Computed values

| Crystal | Symmetry | Theory | Result |
|---|---|---|---|
| IrPCl₂ | P3m1, #156 | r2SCAN+rVV10 | electron mass (in the ab plane) 0.67 m_e; electron mass (along c) 0.91 m_e |
| AgAuF₄ (silver gold fluoride) | I4/mcm, #140 | r2SCAN meta-GGA | electron mass (in the ab plane) 3.5 m_e; electron mass (along c) 1.0 m_e |
| KTlIn₂Cl₈ (potassium thallium indium chloride) | I4̄, #82 | r2SCAN+rVV10 | electron mass (in the ab plane) 1.6 m_e; electron mass (along c) 4.9 m_e |
| Sb₃NS₃ | P6₃/m, #176 | r2SCAN+rVV10 | electron mass (in the ab plane) 8.9 m_e; electron mass (along c) 0.051 m_e |
| SrCu₂Se₂ (strontium copper selenide) | I4/mmm, #139 | r2SCAN meta-GGA | electron mass (in the ab plane) 0.32 m_e; electron mass (along c) 0.23 m_e |
| CeZrN₂Te | P2₁/m, #11 | r2SCAN meta-GGA | electron mass (at 3° from the normal to the bc plane) 8.2 m_e; electron mass (at 3° from c) 17 m_e; electron mass (along b) 31 m_e |
| KTlCdF₄ (potassium thallium cadmium fluoride) | I4mm, #107 | r2SCAN meta-GGA | electron mass (in the ab plane) 0.52 m_e; electron mass (along c) 15 m_e |
| KNa₄I₅ (potassium sodium iodide) | Immm, #71 | r2SCAN+rVV10 | electron mass (along a) 0.30 m_e; electron mass (along c) 0.30 m_e; electron mass (along b) 0.31 m_e |